DFT results

[PBEsol] RuIr2Co (P4/mmm, tetragonal), (110) surface plane, film thickness 7.5 Å: N(E) within ~0.2 eV of E_F = 1.260 states/eV per atom, spin polarization around the Fermi energy = -15.54 %, largest local magnetic moment (spin contribution) = 1.467 μB
[r2SCAN] HfZr2CN2 (I4/mmm, tetragonal), (110) surface plane, film thickness 9.1 Å: vacuum work function = 2.4 eV
[r2SCAN] Sc4As2PSe (P2/m, monoclinic): N(E) within ~0.4 eV of E_F = 0.273 states/eV per atom
[r2SCAN+rVV10] Ni3AgCu4 (Pmm2, orthorhombic), neutral Ni-on-Ag antisite defect, 32-atom cell, μ_i = μ_i(pure element) (remark: doubtful: it includes the strain energy of another functional's geometry): ΔE_f = -0.3 eV
[HSE06] CuAg3Cd2Ge2S2Te6 (P1, triclinic): Ag–neighbour distance averaged over the 4 closest atoms = 2.719 Å
[r2SCAN] AgCuF3 (Pnma, orthorhombic), (100) surface plane, film thickness 8.3 Å (remark: doubtful): E_vac − E_CBM = 6.0 eV
[r2SCAN] YIn3N4 (Pm-3m, cubic): N(E) within ~0.4 eV of E_F = 0.124 states/eV per atom
[HSE06] Tl3Cd2I7 (Pbam), (010) surface, 14.7 Å film: E_vac − E_CBM = 3.3 eV
[TM] Au4Ag3In2 (C2/m), (001) surface, 8.4 Å film (remark: doubtful: it includes the strain energy of another functional's geometry): surface energy σ = 1.3 J/m2
[LDA] BaSrSO (I-4m2, tetragonal): m_h* (harmonic average over directions) = 0.598 m_e, maximum zone-centre phonon frequency ω_max of the modelled cell = 382.4 cm⁻¹
[PBEsol] ilmenite-type ZnSnO3, (11-20) surface plane, film thickness 5.3 Å: E_vac − E_CBM = 5.4 eV
[PBEsol] MgCdSe2 (Pmc21): cell length a = 4.268 Å, lattice constant b = 7.349 Å, length of lattice vector c = 6.918 Å
[PBEsol+DMFT] Ta2TiO6 (P4_2/mnm, tetragonal), (001) surface plane, film thickness 8.9 Å: maximum long-time d-shell magnetic moment in the paramagnetic phase = 0.020 μB, largest equal-time local magnetic moment of any d shell = 1.180 μB
[HSE06] LiCoPO4 (C2/c), neutral P-on-Co antisite, 42-atom cell, from the pure elements (remark: doubtful: it includes the strain energy of another functional's geometry): ΔE_f = 6.0 eV
[WC] Mg2Ga (P6_3/mmc, hexagonal), (0001) surface plane, film thickness 7.2 Å (remark: doubtful): N(E) within ~0.2 eV of E_F = 0.510 states/eV per atom
[PBEsol] CrPd3Cu3, (0001)-cut slab, around 11 Å in thickness, indices relative to the ordered structure's axes, outermost Cr exchanged for Ti: N(E) within ~0.2 eV of E_F = 0.671 states/eV per atom, spin polarization around the Fermi energy = 14.57 %, largest local magnetic moment (spin contribution) = 2.988 μB